## a-InGaZnO4 (cooling rate 3 K/ps), Zn atom (bonded to 5 O; 3.05 Å from the defect) at interstitial H (charge -1; as H on metal; nearest metals Zn at 1.7 Å, In at 2.0 Å, Ga at 2.4 Å, Zn at 3.0 Å and Ga at 3.1 Å)
HSE06 on r2SCAN geometries results
remark: such values missed their lab check; a learned potential made the glass; usually not the lowest form at this charge
quadrupole coupling C_Q of ⁶⁷Zn: 12.2 MHz

## amorphous In-Zn oxide (In:Zn = 1:1), Zn atom (bonded to 4 O; 3.18 Å from the defect) at an O vacancy holding one H (charge +1; as H on metal; the missing O was bonded to 3 In and 1 Zn; nearest metals Zn at 2.0 Å, In at 2.2 Å, In at 2.2 Å, In at 2.7 Å and Zn at 3.3 Å)
HSE06 on r2SCAN geometries results
remark: such values missed their lab check; a learned potential made the glass
quadrupole coupling C_Q of ⁶⁷Zn: -17.5 MHz

## amorphous InGaZnO_x (In/Ga/Zn molar ratio 1/1/2), Zn atom (bonded to 4 O; 3.38 Å from the defect) at an O vacancy holding two H (charge 0; as two H on metals; the missing O was bonded to 1 In, 1 Ga and 2 Zn; nearest metals In at 1.9 Å, Zn at 2.4 Å, Zn at 2.4 Å, Ga at 2.7 Å and Zn at 3.4 Å)
r2SCAN results
remark: such values missed their lab check; a learned potential made the glass; includes a lasting rearrangement of the glass
quadrupole coupling C_Q of ⁶⁷Zn: 33.4 MHz
field-gradient asymmetry η: 0.62

## amorphous InGaZnO_x (In/Ga/Zn molar ratio 4/2/3), Zn atom (neighbours O at 1.94, 1.94 and 2.01 Å; H at 1.70 Å; nearest metal In at 2.97 Å; 1.7 Å from the defect) at interstitial H (charge -1; as H on metal; nearest metals Zn at 1.7 Å, Zn at 1.8 Å, In at 2.4 Å, In at 3.2 Å and Ga at 3.2 Å)
r2SCAN results
remark: such values missed their lab check; a learned potential made the glass; usually not the lowest form at this charge; includes a lasting rearrangement of the glass
quadrupole coupling C_Q of ⁶⁷Zn: 21.9 MHz
field-gradient asymmetry η: 0.49

## amorphous oxide of In and Zn in the atomic ratio 1:2, Zn atom (bonded to 5 O; 3.61 Å from the defect) at an O vacancy holding two H (charge +2; as one H on metal and a hydroxyl; the missing O was bonded to 2 In and 2 Zn; nearest metals Zn at 1.9 Å, In at 2.0 Å, In at 2.3 Å, Zn at 3.0 Å and Zn at 3.5 Å)
LAK on r2SCAN geometries results
remark: such values missed their lab check; a learned potential made the glass
quadrupole coupling C_Q of ⁶⁷Zn: -18.3 MHz

## amorphous Ga-Zn oxide (Ga:Zn = 1:2), Zn atom (bonded to 4 O; 3.71 Å from the defect) at an O vacancy holding one H (charge +1; as H on metal; the missing O was bonded to 2 Ga and 2 Zn; nearest metals Ga at 1.7 Å, Zn at 2.5 Å, Zn at 2.7 Å, Zn at 3.4 Å and Ga at 3.6 Å)
LAK on r2SCAN geometries results
remark: such values missed their lab check; a learned potential made the glass; includes a lasting rearrangement of the glass
quadrupole coupling C_Q of ⁶⁷Zn: 19.2 MHz

## amorphous oxide of Ga and Zn in the atomic ratio 1:1, Zn atom (neighbours O at 1.98, 2.04 and 2.09 Å; H at 1.68 Å; nearest metal Zn at 2.98 Å; 1.6 Å from the defect) at an O vacancy holding one H (charge +1; as H on metal; the missing O was bonded to 2 Ga and 2 Zn; nearest metals Zn at 1.6 Å, Zn at 1.9 Å, Ga at 3.1 Å, Zn at 3.1 Å and Ga at 3.2 Å)
HSE06 on r2SCAN geometries results
remark: such values missed their lab check; a learned potential made the glass; includes a lasting rearrangement of the glass
quadrupole coupling C_Q of ⁶⁷Zn: 8.5 MHz
field-gradient asymmetry η: 0.25

## amorphous In-Ga-Zn oxide (In:Ga:Zn = 2:1:2), Zn atom (bonded to 4 O at 1.90 to 2.01 Å), defect-free, quenched sample 1
r2SCAN with semicore states results
remark: such values missed their lab check; a learned potential made the glass
quadrupole coupling C_Q of ⁶⁷Zn: -22.2 MHz

## amorphous oxide of Ga and Zn in the atomic ratio 1:5, Zn atom (bonded to 4 O; 2.81 Å from the defect) at an O vacancy holding one H (charge +1; as H on metal; the missing O was bonded to 1 Ga and 2 Zn; nearest metals Ga at 1.9 Å, Zn at 2.0 Å, Zn at 2.6 Å, Zn at 2.8 Å and Zn at 2.9 Å)
HSE06 on r2SCAN geometries results
remark: such values missed their lab check; a learned potential made the glass; includes a lasting rearrangement of the glass
quadrupole coupling C_Q of ⁶⁷Zn: 13.9 MHz

## amorphous oxide of In and Zn in the atomic ratio 1:5, Zn atom (bonded to 4 O at 2.01 to 2.04 Å), defect-free, quenched sample 1
r2SCAN with semicore states results
remark: such values missed their lab check; a learned potential made the glass
quadrupole coupling C_Q of ⁶⁷Zn: -16.4 MHz

## amorphous In-Ga-Zn oxide (In:Ga:Zn = 1:1:4), Zn atom (bonded to 5 O at 1.95 to 2.48 Å), defect-free, quenched sample 4
LAK on r2SCAN geometries results
remark: such values missed their lab check; a learned potential made the glass; the sign means little, as η is near 1
quadrupole coupling C_Q of ⁶⁷Zn: 9.7 MHz

## amorphous InGaZnO_x (In/Ga/Zn molar ratio 1/3/6), Zn atom (bonded to 5 O at 1.96 to 2.19 Å), defect-free, quenched sample 4
r2SCAN results
remark: such values missed their lab check; a learned potential made the glass
quadrupole coupling C_Q of ⁶⁷Zn: 21.7 MHz
field-gradient asymmetry η: 0.45

## amorphous InGaZnO_x (In/Ga/Zn molar ratio 3/1/2), Zn atom (bonded to 4 O; 3.86 Å from the defect) at an O vacancy (charge +2; the missing O was bonded to 1 In, 1 Ga and 2 Zn; nearest metals Ga at 1.9 Å, In at 2.4 Å, Zn at 2.4 Å, Zn at 2.9 Å and Zn at 3.0 Å)
r2SCAN results
remark: such values missed their lab check; a learned potential made the glass; includes a lasting rearrangement of the glass; the sign means little, as η is near 1
quadrupole coupling C_Q of ⁶⁷Zn: -21.3 MHz
field-gradient asymmetry η: 0.93

## amorphous InGaZnO_x (In/Ga/Zn molar ratio 5/1/6), Zn atom (bonded to 4 O; 3.56 Å from the defect) at an O vacancy holding two H (charge 0; as two H on metals; the missing O was bonded to 2 In and 1 Ga; nearest metals Ga at 1.8 Å, In at 2.1 Å, Zn at 3.0 Å, In at 3.2 Å and Zn at 3.4 Å)
HSE06 on r2SCAN geometries results
remark: such values missed their lab check; a learned potential made the glass; includes a lasting rearrangement of the glass
quadrupole coupling C_Q of ⁶⁷Zn: 17.8 MHz

## amorphous InGaZnO_x (In/Ga/Zn molar ratio 1/3/2), Zn atom (bonded to 4 O; 2.57 Å from the defect) at interstitial H (charge -1; as a hydroxyl; nearest metals Ga at 2.3 Å, Zn at 2.6 Å, Ga at 2.7 Å, Zn at 2.9 Å and Zn at 3.3 Å)
r2SCAN results
remark: such values missed their lab check; a learned potential made the glass; metals trap two of the electrons, and in HSE06 such forms are almost never as stable as charge +1
quadrupole coupling C_Q of ⁶⁷Zn: 13.7 MHz
field-gradient asymmetry η: 0.65

## amorphous In-Ga-Zn oxide (In:Ga:Zn = 3:1:1), Zn atom (bonded to 4 O; 2.77 Å from the defect) at an O vacancy (charge 0; the missing O was bonded to 1 In and 3 Zn; nearest metals In at 1.2 Å, Zn at 2.0 Å, Zn at 2.4 Å, Zn at 2.8 Å and Zn at 3.3 Å)
HSE06 on r2SCAN geometries results
remark: such values missed their lab check; a learned potential made the glass
quadrupole coupling C_Q of ⁶⁷Zn: 26.7 MHz

## amorphous InGaZnO_x (In/Ga/Zn molar ratio 5/1/3), Zn atom (bonded to 4 O; 3.76 Å from the defect) at an O vacancy (charge +2; the missing O was bonded to 3 In and 1 Ga; nearest metals In at 2.3 Å, In at 2.3 Å, Ga at 2.5 Å, In at 2.6 Å and In at 3.4 Å)
LAK on r2SCAN geometries results
remark: such values missed their lab check; a learned potential made the glass
quadrupole coupling C_Q of ⁶⁷Zn: -25.9 MHz

## amorphous InGaZnO_x (In/Ga/Zn molar ratio 2/1/1), Zn atom (bonded to 4 O; 3.50 Å from the defect) at an O vacancy (charge +2; the missing O was bonded to 2 In, 1 Ga and 1 Zn; nearest metals Zn at 2.2 Å, Ga at 2.4 Å, In at 2.4 Å, In at 2.6 Å and Zn at 3.5 Å)
r2SCAN results
remark: such values missed their lab check; a learned potential made the glass
quadrupole coupling C_Q of ⁶⁷Zn: 19.9 MHz
field-gradient asymmetry η: 0.37

## amorphous oxide of In and Zn in the atomic ratio 1:3, Zn atom (bonded to 4 O; 4.00 Å from the defect) at interstitial H (charge -1; as H on metal; nearest metals Zn at 1.7 Å, Zn at 1.7 Å, In at 2.6 Å, Zn at 2.8 Å and Zn at 3.0 Å)
r2SCAN results
remark: such values missed their lab check; a learned potential made the glass; usually not the lowest form at this charge; includes a lasting rearrangement of the glass
quadrupole coupling C_Q of ⁶⁷Zn: 12.1 MHz
field-gradient asymmetry η: 0.18